Simulation summary

With r²SCAN, we obtain for Ga<sub>Cu</sub>[0] (next to 8 Cu and 4 Ga) in AuCu<sub>5</sub>Ga<sub>2</sub> in I4/mmm, no. 139 (pure-element reservoirs, 32-atom supercell) an energy of formation of 0.02 eV.

Calculations on TbB<sub>12</sub> in Fm-3m, no. 225 with GGA-PBEsol (remark: doubtful: differences from other cells or methods may come from unequal k-meshes, smearings or other settings) yield a spin polarization around the Fermi energy of -81.76 %.

Calculations on a neutral Zr-on-Cu antisite in HfZr2Cu in P4/mmm (32-atom cell) with HSE yield an electronic DOS in a window of about ±0.4 eV centered on the Fermi energy of 0.830 states/eV per atom.

With r²SCAN+D3(BJ), we obtain for Bi3Sb3O3AsS5 in Cm (far pair) a shortest As···As pair distance d<sub>min</sub> of 6.867 Å.

Calculations on Sb<sub>S</sub> (site 5 of 5) in ordered Mg<sub>0.375</sub>Zn<sub>0.625</sub>S<sub>0.625</sub>Te<sub>0.375</sub> in P3m1, no. 156 (1 out of 15) with GGA-PBEsol yield an energy of substitution of 2.28 eV.

Calculations on the ordered Cd<sub>0.5</sub>Hg<sub>0.5</sub>S (1 0 0) surface in P-4m2, no. 115 (6.2 Å thin film) with GGA-PBEsol yield a VBM depth below vacuum of 5.67 eV.

With HSE, we obtain for a film with its surfaces parallel to the (010) planes of CdNiF<sub>4</sub> (film thickness ca. 10 Å, Miller indices {110} in the underlying tetragonal lattice, H substitution at the outermost F positions) (remark: doubtful) an E<sub>vac</sub> − E<sub>CBM</sub> of 3.96 eV.

Calculations on O<sub>B</sub> in CaPt<sub>3</sub>B in P4mm, no. 99 (1 out of 8) with MACE-MPA-0 (machine-learned potential) (remark: doubtful) yield an energy of substitution of 0.45 eV.

Calculations on F<sub>i</sub>[0] in GdSF in P4/nmm, no. 129 (pure-element reservoirs, 24-atom supercell) with SevenNet-0 (machine-learned potential) yield an energy of formation of -1.32 eV.

Calculations on a film with its surfaces parallel to the (010) planes of Mn<sub>2</sub>GeO<sub>4</sub> (≈14 Å thick, Mn → Mg substitution at the outermost Mn sites) with r²SCAN yield an E<sub>vac</sub> − E<sub>CBM</sub> of 3.38 eV.

With GGA-PBEsol, we obtain for Al<sub>6</sub>P<sub>5</sub>As in C222, no. 21 a formation energy of -0.55 eV/atom.

With vdW-DF3-opt1, we obtain for the KCdBiCl<sub>6</sub> (11-20) surface in P312, no. 149 (13.8 Å thin film) (remark: doubtful: it includes the strain energy of another functional's geometry) a surface energy σ of 0.29 J/m².

With mBEEF, we obtain for Au<sub>4</sub>AgCu<sub>2</sub> in Pbam, no. 55 an electronic DOS in a window of about ±0.4 eV centered on the Fermi energy of 0.304 states/eV per atom.

With SevenNet-0 (machine-learned potential), we obtain for ordered LaZn<sub>2</sub>In<sub>0.75</sub>Ga<sub>0.25</sub> in Fmm2, no. 42 a volume of 22.1 A^3/atom.

Calculations on V<sub>Sb</sub>[0] (site 1 of 2) in Pd<sub>12</sub>CuSb<sub>3</sub> in P4/mmm, no. 123 (32-atom host supercell) with BEEF-vdW yield an electronic DOS in a window of about ±0.4 eV centered on the Fermi energy of 0.768 states/eV per atom.

With HSE, we obtain for a film with its surfaces parallel to the (311) planes of Li<sub>2</sub>O (≈14 Å thick, Li → Ag substitution at the outermost Li sites) a theoretical energy gap of 2.07 eV.